DFT results

Within DD-PBE0 on HSE06 geometries, Hf on La's site next to Y on La's site in hexagonal La2O3 (P-3m1) (charge 0, spin 1/2, about C1 symmetry, nucleus: La with 7 O at 2.34 to 2.67 Å, 6.59 Å from the atom with the most spin) (remark: the isotropic part lacks core polarization) is found to have a ¹³⁹La isotropic hyperfine coupling constant of 19.3 MHz and a ¹³⁹La dipolar hyperfine term A_dip (A∥ = A_iso + 2A_dip) of -0.46 MHz.